{"formula": "originally bare a-InGaZnO₄ slab with 12.0 S atoms/nm² substituted on O sites", "case": "1.16 nm² slab cell", "xc": "r²SCAN+rVV10", "remark": "a rebuilt layer, which a real surface needn't reach; from a provisional projection; one patch of a glass that a learned potential made; the slab may be too thin", "avg. ICOHP (In–O back bonds, intact), before modification, surface In binding 1 added S [eV]": -3.79, "mean ICOHP per intact In–O back bond in the modified surface, surface In carrying 1 added S [eV]": -3.82}
{"formula": "dehydrated a-SiO₂ (strained, exposed Si sites, 1.4 free OH nm⁻²)", "case": "C atom (bonded to 3 H and O) of intact adsorbed MeOH, surface coverage 0.69 nm⁻²", "xc": "HSE06 ΔSCF on r²SCAN+rVV10 geometries", "remark": "not checked against measurements; one small patch, and a learned potential made the glass; the surface is metastable, as it has a lower form", "C 1s ΔBE vs. C bonded to 3 H and O in MeOH gas [eV]": 1.31}
{"formula": "the reaction CH2C(CH)CH2* + O* → CH2C(C)CH2* + OH* on Ru(10-11)", "xc": "harmonic transition-state theory on rev-vdW-DF2", "remark": "this method missed its lab check on barriers", "log10 of the forward rate constant in site⁻¹ s⁻¹ at 200 °C and unit coverages": 1.4, "log10 of the forward rate constant in site⁻¹ s⁻¹ at 300 °C and unit coverages": 3.4, "log10 of the forward rate constant in site⁻¹ s⁻¹ at 400 °C and unit coverages": 4.9, "log10(k_rev/s⁻¹) at 300 °C, per site at unit coverages": 3.5}